First-principles data

SrCo2Ga5 (Immm), (100) surface, 4.0 Å film / r2SCAN / γ$_{surf}$ 1.16 J m⁻²
AuBiO$_2$ (110) surface (P2$_1$/m, monoclinic), film 9.2 angstroms in thickness / r2SCAN / γ$_{surf}$ 0.86 J m⁻²
LuBiO2 (R-3m), (11-20) surface, 5.1 Å film / r2SCAN / γ$_{surf}$ 1.07 J m⁻²
BaPd$_4$Ge$_4$ (001) surface (I4/m, tetragonal), film 7.2 angstroms in thickness / SCAN+rVV10 (remark: doubtful: it includes the strain energy of another functional's geometry) / γ$_{surf}$ 0.97 J m⁻²
TiWB2 (Pmc21), (010) surface, 9.0 Å film / MS-PBEl (remark: doubtful: it includes the strain energy of another functional's geometry) / γ$_{surf}$ 4.09 J m⁻²
CaBe2Ge2-type ThCo$_2$P$_2$ (100) surface, film 4.0 angstroms in thickness / PBEsol / γ$_{surf}$ 1.67 J m⁻²
LaPd$_2$Ga (11$\bar{2}$0) surface (R$\bar{3}$m, rhombohedral), film 6.6 angstroms in thickness / r2SCAN+SOC / γ$_{surf}$ 1.17 J m⁻²
Ti$_3$Ga (100) surface (Pmmn, orthorhombic), film 4.6 angstroms in thickness / r2SCAN / γ$_{surf}$ 2.02 J m⁻²
PtPdSi2 (P21/m), (010) surface, 7.1 Å film / LDA (remark: doubtful: it includes the strain energy of another functional's geometry) / γ$_{surf}$ 1.73 J m⁻²
Sc2SbTe (P63/mmc), (11-20) surface, 10.2 Å film / PET-OMat-S (machine-learned potential) / γ$_{surf}$ 0.82 J m⁻²
LuAu$_4$ (100) surface (I4/m, tetragonal), film 9.9 angstroms in thickness / LDA (remark: doubtful: it includes the strain energy of another functional's geometry) / γ$_{surf}$ 1.72 J m⁻²
tetragonal yttrium niobate (001) surface (I4$_1$/a, tetragonal), film 8.2 angstroms in thickness / PBEsol / γ$_{surf}$ 0.92 J m⁻²
Cs$_4$RuO$_4$ (010) surface (C2/m, monoclinic), film 9.9 angstroms in thickness / MACE-MPA-0 (machine-learned potential) / γ$_{surf}$ 0.38 J m⁻²
MoMnIrSi (110) surface (F$\bar{4}$3m, cubic), film 6.3 angstroms in thickness / r2SCAN (remark: doubtful) / γ$_{surf}$ 2.29 J m⁻²
Ca$_4$Sb$_2$N (100) surface (I4/mmm, tetragonal), film 11.8 angstroms in thickness / PBEsol / γ$_{surf}$ 0.79 J m⁻²
CsHgTlCl$_6$ (11$\bar{2}$0) surface (P312, trigonal), film 13.7 angstroms in thickness / r2SCAN / γ$_{surf}$ 0.09 J m⁻²
RbCO2 (Pbam), (010) surface, 11.3 Å film / r2SCAN / γ$_{surf}$ 1.48 J m⁻²
La$_2$Sc$_2$Bi$_2$P (100) surface (I4/mmm, tetragonal), film 7.3 angstroms in thickness / HSE06 (remark: doubtful: it includes the strain energy of another functional's geometry) / γ$_{surf}$ 0.82 J m⁻²
Nb$_4$Ru$_5$Zn (110) surface (P4/mmm, tetragonal), film 8.9 angstroms in thickness / HSE06 (remark: doubtful: it includes the strain energy of another functional's geometry) / γ$_{surf}$ 2.14 J m⁻²
CaMgSb (I4/mmm), (100) surface, 6.6 Å film / HISS (remark: doubtful: it includes the strain energy of another functional's geometry) / γ$_{surf}$ 0.88 J m⁻²
ScZr2In3 (Cmmm), (100) surface, 8.8 Å film / HSE12+SOC (remark: doubtful: it includes the strain energy of another functional's geometry) / γ$_{surf}$ 1.29 J m⁻²
BaRhB (101) surface (P4/nmm, tetragonal), film 10.8 angstroms in thickness / PET-OMat-S (machine-learned potential) / γ$_{surf}$ 0.66 J m⁻²
YPdBi$_2$ (100) surface (P4/nmm, tetragonal), film 6.9 angstroms in thickness / PBEsol / γ$_{surf}$ 0.88 J m⁻²
TaVWSi$_6$ (110) surface (Fmm2, orthorhombic), film 7.9 angstroms in thickness / HSE06 (remark: doubtful: it includes the strain energy of another functional's geometry) / γ$_{surf}$ 2.55 J m⁻²